HSE predicts that a Se substitutional on In (Se(In)) in wurtzite InN (P63mc) (1 in 24) has a substitution energy of 4.8 eV. r2SCAN+SOC gives a Ga substitutional on Si (Ga(Si)) (next to 1 Ge and 3 Si) in Ge2Si3 (I41) (1 in 24) (remark: doubtful: it includes the strain energy of another functional's geometry) a substitution energy of 0.5 eV. PET-OMat-S (machine-learned potential) gives Bi substituting for Sn in a sheet of SnGeSe4 (1 in 4) a substitution energy of 0.7 eV. PET-OMat-S (machine-learned potential) gives Li substituting for Ni in MnFePtNi (Imm2) (1 in 8) a substitution energy of 0.3 eV. r²SCAN predicts that a B substitutional on O (B(O)) (site 2 of 2) in KSrNb2O6 (Cmmm) (1 in 18) has a substitution energy of 8.8 eV. GGA-PBEsol gives an Ag substitutional on Au (Ag(Au)) in FrAu3Se2 (P-3m1) (1 in 18) a substitution energy of 0.0 eV. r2SCAN+SOC gives a N substitutional on B (N(B)) (site 2 of 2) in rhombohedral MoB2 (1 in 16) (remark: doubtful: it includes the strain energy of another functional's geometry) a substitution energy of 4.3 eV. r2SCAN+SOC gives a Hf substitutional on Ti (Hf(Ti)) (site 2 of 2) in Ti2MoAl5 (P4/mmm) (1 in 8) a substitution energy of 0.3 eV. r²SCAN gives W substituting for Bi in La2BiSbTe2 (P-4m2) (1 in 4) (remark: doubtful) a substitution energy of 4.4 eV. SCAN+rVV10 predicts that Cu substituting for Mg in MgCdZn2Se4 (I-42m) (1 in 5) (remark: doubtful: it includes the strain energy of another functional's geometry) has a substitution energy of 3.1 eV. r²SCAN gives a Ca substitutional on Sr (Ca(Sr)) in Sr2WAgO6 (C2/m) (1 in 6) a substitution energy of 0.1 eV. r²SCAN predicts that an As substitutional on Ta (As(Ta)) in Ta2O5 (Cmmm) (1 in 12) (remark: doubtful: it includes the strain energy of another functional's geometry) has a substitution energy of 7.3 eV. r²SCAN predicts that Al substituting for Ge (6-fold site) in EuCoGe3 (I4mm) (1 in 15) has a substitution energy of 0.0 eV. GGA-PBEsol gives a Mo substitutional on Si (Mo(Si)) in B20 FeSi (1 in 16) (remark: doubtful) a substitution energy of 2.0 eV. r2SCAN+rVV10 predicts that an Al substitutional on In (Al(In)) in InGaBAs3 (Imm2) (1 in 5) (remark: doubtful: it includes the strain energy of another functional's geometry) has a substitution energy of -0.8 eV. r²SCAN gives I substituting for Se in Cu3SbSe4 (P-43m) (1 in 16) a substitution energy of 0.3 eV.